Calculated properties

CsSbSe₂ (space group P2₁/c), element: Cs | r2SCAN, initial state alone | average Cs 3d5/2 binding energy in the initial-state approximation: 723.59 eV | span of 3d5/2 core-level energies over all cesium sites without final-state effects: 0.00 eV